Task: estimate the DFT (LDA) result for a (100)-oriented surface of AgIn₄ intermetallic (I4/m, #87) (10.3 Å film).
Answer: workfunction 4.27 eV

Q: What does DFT-r2SCAN give for a sheet of Hf3Se2?
A: The workfunction is 3.91 eV.

Task: estimate the DFT-r2SCAN result for a (001)-oriented surface of Co₄CuSe₈ (cobalt copper selenide) (F-43m, #216) (14.6 Å film).
Answer: workfunction 5.50 eV

Q: What does BEEF-vdW give for a (110)-oriented surface of MoP (molybdenum phosphide) (I4₁md, #109) (7.9 Å film)?
A: The workfunction is 4.66 eV.

Q: What does r2SCAN+SOC give for the (11-20) surface of Ti3AsSe3 (P63/m) (9.8 Å film)?
A: The workfunction is 4.38 eV.

Q: What does DFT-HSE06 give for a (110)-oriented surface of RhPdZnAl intermetallic (P4mm, #99) (4.3 Å film) (remark: doubtful)?
A: The workfunction is 4.64 eV.

Q: What does DFT-PBEsol give for the (10-10) surface of Hf6PtSe2 (P-62m) (6.4 Å film)?
A: The workfunction is 3.83 eV.

Q: What does BLYP give for a (100)-oriented surface of TaPd₈ intermetallic (I4/mmm, #139) (8.2 Å film)?
A: The workfunction is 4.34 eV.

Task: estimate the DFT (LDA) result for a (110)-oriented surface of TiNi₂Ga intermetallic (P4/mmm, #123) (4.3 Å film).
Answer: workfunction 4.32 eV

Q: What does DFT-HSE06 give for a (110)-oriented surface of Sc₃Cu₂ intermetallic (P4/mmm, #123) (9.1 Å film)?
A: The workfunction is 3.39 eV.

Q: What does r2SCAN+rVV10 give for a Tc-on-Mn substitution in a sheet of Mn₂CoO₆ (manganese cobalt oxide) (1 in 8)?
A: The workfunction is 7.67 eV.

Task: estimate the DFT-r2SCAN result for the (10-10) surface of CaPtAl (P-62m) (5.9 Å film) (remark: doubtful).
Answer: workfunction 2.79 eV

Q: What does DFT-PBEsol give for a (110)-oriented surface of HfIr₂Zn intermetallic (Fm-3m, #225) (11.0 Å film)?
A: The workfunction is 4.66 eV.

Q: What does DFT-PBEsol give for a (100)-oriented surface of La₂Sc₂Bi₂P (lanthanum scandium bismuth phosphide) (I4/mmm, #139) (7.3 Å film)?
A: The workfunction is 3.33 eV.

Q: What does DFT-r2SCAN give for the (10-10) surface of TiNb2C (P63/mmc) (10.6 Å film)?
A: The workfunction is 3.39 eV.

Q: What does DFT-PBEsol give for a (010)-oriented surface of Pd₅CuGa₆ intermetallic (Cmmm, #65) (6.5 Å film)?
A: The workfunction is 4.77 eV.